First-principles data

formula, symmetry, system, method, lattice parameter along the a axis [Å], unit-cell edge length c [Å], theoretical density [g/cm3], mean nearest-neighbour distance [Å], minimum distance from N to its nearest neighbors [Å], maximum first-shell N–neighbour separation r_max [Å]
AlGaNAs, #156, -2% biaxial strain in the (0001) plane, r2SCAN meta-GGA, 3.511, 6.006, 4.808, 2.046, 1.876, 1.876